Compound & Space group & Case & Method & Remark & Workfunction [eV] \\
\hline
Sc3CF3 & R-3, no. 148 & isolated sheet, 1L & r2SCAN+D3(BJ)-ATM & - & 3.28 \\
ZrMnGe & Pnma, no. 62 & (010) surface, 5.6 Å thick & vdW-DF-C09 & - & 3.73 \\
Zr2PtPdGa2 & P-6m2, no. 187 & (11-20) surface, 6.7 Å thick & DFT-PBEsol & - & 4.60 \\
Mn5Si & P-62m, no. 189 & (10-10) surface, 7.3 Å thick & DFT-PBEsol & doubtful & 4.12 \\
Sr2InSn & P21/m, no. 11 & (100) surface, 12.5 Å thick & DFT-PBEsol & - & 3.12 \\
Hf3TiTe8 & - & Bi substituting for Te (next to 3 Hf) in a sheet, 1 in 24 & DFT-r2SCAN & - & 5.04 \\
PdIn & P213, no. 198 & (001) surface, 10.4 Å thick & DFT-r2SCAN & - & 4.35 \\
PdNiGeSi & Pmn21, no. 31 & (100) surface, 6.7 Å thick & DFT-PBEsol & - & 4.63 \\